Computed values

β-InSe(0001) | r2SCAN | surface energy: 0.0 J/m²
BaLa₂O₅Pd [#127] | r2SCAN | bulk modulus: 124 GPa
Pb₂STe(101̄4) [#166] | r2SCAN | ionization potential: 4.7 eV
BaO₈P₂Si [#12] | r2SCAN | volume: 12 Å³ per atom
InO₃Ta [#12] | r2SCAN | energy of formation: -2.4 eV per atom
CuPdS2 [Pmna], (011) surface | r2SCAN | work function: 5.4 eV
double perovskite Ca₂NiO₆W | r2SCAN+U | net moment: 0.0 μB per atom
Mn24Si8O32ClF15 [P1] | r2SCAN+U | shear modulus: 41 GPa | Young's modulus: 110 GPa